First-principles data

crystal  space group  case  method  electron affinity (EA) [eV]
Sn3S4Se2  #12  freestanding sheet, 2 ML  LDA  5.4